Within DFT (PBEsol), Ni2ReSn [Fm-3m] is found to have a lowest optical phonon at the zone centre (negative if imaginary) of 128.0 cm⁻¹. trigonal ScGe2SbTe5 [P3m1, #156] was studied in vdW-DF-cx (remark: doubtful: it includes the strain energy of another functional's geometry), where its formation energy equals -0.44 eV per atom. tetragonal ordered Ge0.75Si0.25 [P-4m2, #115] was studied in GFN1-xTB (tight binding), where its elastic constant C44 equals 43.29 GPa, its Poisson's ratio (Hill average) equals 0.287, its Vickers hardness (empirical estimate) equals 5.454 GPa, its longitudinal speed of sound in a polycrystal equals 5.296 km/s, its transverse speed of sound in a polycrystal equals 2.897 km/s and its elastic Debye temperature equals 334.7 K. Within GW (G0W0 from PBE), trigonal lanthanum yttrium oxide [P3m1, #156] is found to have a calculated smallest direct gap of 6.083 eV. MgCdTe2 [P-4m2] (+2.4% uniaxial strain along [001], other dimensions held) was studied in DFT (PBEsol), where its energy relative to the unstrained cell equals 2.617 meV/atom and its uniaxial stress, positive in tension equals 1.126 GPa. Within vdW-DF-cx, trigonal ordered MgSe0.25Te0.75 [P3m1, #156] (+1.5% biaxial strain in the (0001) plane, other dimensions held) is found to have an energy relative to the unstrained cell of 3.879 meV/atom and a mean in-plane stress, positive in tension of 1.236 GPa. orthorhombic bismuth oxybromide [Pnma, #62] (+2.25% biaxial strain in the (001) plane, other dimensions held) was studied in rVV10, where its calculated smallest direct gap equals 2.744 eV. Measurements on unstrained BiOBr (P4/nmm) find a smallest direct gap of 3.0 eV (293 K, optical absorption). monoclinic YGa2N3 [Cm, #8] was studied in DFT (PBEsol), where its hole mass (harmonic mean over directions) equals 2.381 m_e.